scalar-relativistic PBE0 predicts that a single gas-phase pair of neutral Li and Xe atoms (pair energy minus the sum of the isolated-atom energies, lowest state found) (remark: not checked against measurements) has an interaction energy at a separation of 0.8 Å of 97.61 eV, an interaction energy at a separation of 0.9 Å of 66.22 eV, an interaction energy at a separation of 1 Å of 46.62 eV, an interaction energy at a separation of 1.1 Å of 33.57 eV, an interaction energy at a separation of 1.2 Å of 24.36 eV and an interaction energy at a separation of 1.3 Å of 17.65 eV.

scalar-relativistic CCSD(T) gives an isolated pair of neutral Ar and Cu atoms (lowest electronic state found, relative to the separate atoms) (remark: not checked against measurements) an interaction energy at a separation of 1.1 Å of 45.62 eV, an interaction energy at a separation of 1.2 Å of 29.63 eV, an interaction energy at a separation of 1.3 Å of 19.07 eV, an interaction energy at a separation of 1.4 Å of 12.18 eV, an interaction energy at a separation of 1.5 Å of 7.737 eV and an interaction energy at a separation of 1.6 Å of 4.916 eV.

scalar-relativistic MP2 gives a single gas-phase pair of neutral Na and Ge atoms (pair energy minus the sum of the isolated-atom energies, lowest state found) (remark: not checked against measurements) an interaction energy at a separation of 0.45 Å of 959.8 eV, an interaction energy at a separation of 0.5 Å of 707.8 eV, an interaction energy at a separation of 0.6 Å of 415.0 eV, an interaction energy at a separation of 0.7 Å of 252.4 eV, an interaction energy at a separation of 0.8 Å of 150.7 eV and an interaction energy at a separation of 0.9 Å of 91.00 eV.

scalar-relativistic PBE0 predicts that a single gas-phase pair of neutral V and Cs atoms (pair energy minus the sum of the isolated-atom energies, lowest state found) (remark: not checked against measurements) has an interaction energy at a separation of 0.3 Å of 7969.3 eV, an interaction energy at a separation of 0.35 Å of 5391.9 eV, an interaction energy at a separation of 0.4 Å of 3803.9 eV, an interaction energy at a separation of 0.45 Å of 2759.0 eV, an interaction energy at a separation of 0.5 Å of 2009.8 eV and an interaction energy at a separation of 0.6 Å of 1095.4 eV.

scalar-relativistic CCSD(T) gives a single gas-phase pair of neutral Ag and Lu atoms (pair energy minus the sum of the isolated-atom energies, lowest state found) (remark: not checked against measurements) an interaction energy at a separation of 2.4 Å of -1.701 eV.

scalar-relativistic Hartree-Fock predicts that a single gas-phase pair of neutral Mg and Au atoms (pair energy minus the sum of the isolated-atom energies, lowest state found) (remark: not checked against measurements) has an interaction energy at a separation of 0.25 Å of 8968.7 eV, an interaction energy at a separation of 0.3 Å of 5745.0 eV, an interaction energy at a separation of 0.35 Å of 3870.8 eV, an interaction energy at a separation of 0.4 Å of 2708.8 eV, an interaction energy at a separation of 0.45 Å of 1938.5 eV and an interaction energy at a separation of 0.5 Å of 1409.0 eV.

scalar-relativistic PBE0 predicts that a single gas-phase pair of neutral Ba and Ir atoms (pair energy minus the sum of the isolated-atom energies, lowest state found) (remark: not checked against measurements; lacks spin-orbit coupling, which matters here) has an interaction energy at a separation of 1.2 Å of 127.4 eV, an interaction energy at a separation of 1.3 Å of 78.54 eV, an interaction energy at a separation of 1.4 Å of 47.65 eV, an interaction energy at a separation of 1.5 Å of 27.93 eV, an interaction energy at a separation of 1.6 Å of 15.31 eV and an interaction energy at a separation of 1.8 Å of 2.356 eV.

scalar-relativistic Hartree-Fock gives an isolated pair of neutral C and Cl atoms (lowest electronic state found, relative to the separate atoms) (remark: not checked against measurements) an interaction energy at a separation of 0.35 Å of 738.6 eV, an interaction energy at a separation of 0.4 Å of 527.4 eV, an interaction energy at a separation of 0.45 Å of 388.8 eV, an interaction energy at a separation of 0.5 Å of 295.6 eV, an interaction energy at a separation of 0.6 Å of 183.3 eV and an interaction energy at a separation of 0.7 Å of 116.9 eV.

scalar-relativistic r2SCAN gives an isolated pair of neutral O and Au atoms (lowest electronic state found, relative to the separate atoms) (remark: not checked against measurements) an interaction energy at a separation of 0.5 Å of 962.6 eV, an interaction energy at a separation of 0.6 Å of 524.9 eV, an interaction energy at a separation of 0.7 Å of 295.1 eV, an interaction energy at a separation of 0.8 Å of 171.6 eV, an interaction energy at a separation of 0.9 Å of 101.8 eV and an interaction energy at a separation of 1 Å of 60.29 eV.

scalar-relativistic CCSD(T) predicts that a single gas-phase pair of neutral Fe and Ga atoms (pair energy minus the sum of the isolated-atom energies, lowest state found) (remark: not checked against measurements; less sure, as one determinant describes the pair poorly) has an interaction energy at a separation of 1.6 Å of 5.920 eV.

scalar-relativistic CCSD(T) gives an isolated pair of neutral C and P atoms (lowest electronic state found, relative to the separate atoms) (remark: not checked against measurements) an interaction energy at a separation of 0.3 Å of 972.0 eV, an interaction energy at a separation of 0.35 Å of 674.1 eV, an interaction energy at a separation of 0.4 Å of 478.1 eV, an interaction energy at a separation of 0.45 Å of 347.1 eV, an interaction energy at a separation of 0.5 Å of 258.0 eV and an interaction energy at a separation of 0.6 Å of 152.5 eV.

scalar-relativistic LDA gives a single gas-phase pair of neutral H and K atoms (pair energy minus the sum of the isolated-atom energies, lowest state found) (remark: not checked against measurements) an interaction energy at a separation of 0.25 Å of 334.3 eV, an interaction energy at a separation of 0.3 Å of 237.8 eV, an interaction energy at a separation of 0.35 Å of 173.1 eV, an interaction energy at a separation of 0.4 Å of 127.6 eV, an interaction energy at a separation of 0.45 Å of 95.03 eV and an interaction energy at a separation of 0.5 Å of 71.52 eV.

scalar-relativistic PBE0 gives a single gas-phase pair of neutral Sb and Tl atoms (pair energy minus the sum of the isolated-atom energies, lowest state found) (remark: not checked against measurements) an interaction energy at a separation of 0.4 Å of 8887.6 eV, an interaction energy at a separation of 0.45 Å of 6229.8 eV, an interaction energy at a separation of 0.5 Å of 4524.2 eV, an interaction energy at a separation of 0.6 Å of 2550.7 eV, an interaction energy at a separation of 0.7 Å of 1482.2 eV and an interaction energy at a separation of 0.8 Å of 892.8 eV.

scalar-relativistic Hartree-Fock gives a single gas-phase pair of neutral Al and Zn atoms (pair energy minus the sum of the isolated-atom energies, lowest state found) (remark: not checked against measurements) an interaction energy at a separation of 1.8 Å of 3.799 eV, an interaction energy at a separation of 2 Å of 1.964 eV, an interaction energy at a separation of 2.2 Å of 0.947 eV and an interaction energy at a separation of 2.4 Å of 0.437 eV.

scalar-relativistic MP2 predicts that a single gas-phase pair of neutral Si and Ag atoms (pair energy minus the sum of the isolated-atom energies, lowest state found) (remark: not checked against measurements) has an interaction energy at a separation of 1.2 Å of 38.72 eV, an interaction energy at a separation of 1.3 Å of 24.18 eV, an interaction energy at a separation of 1.4 Å of 14.90 eV, an interaction energy at a separation of 1.5 Å of 8.782 eV, an interaction energy at a separation of 1.6 Å of 4.770 eV and an interaction energy at a separation of 1.8 Å of 0.421 eV.

scalar-relativistic r2SCAN gives an isolated pair of neutral S and V atoms (lowest electronic state found, relative to the separate atoms) (remark: not checked against measurements) an interaction energy at a separation of 0.2 Å of 7154.8 eV, an interaction energy at a separation of 0.25 Å of 4594.9 eV, an interaction energy at a separation of 0.3 Å of 3043.5 eV, an interaction energy at a separation of 0.35 Å of 2069.5 eV, an interaction energy at a separation of 0.4 Å of 1459.6 eV and an interaction energy at a separation of 0.45 Å of 1063.7 eV.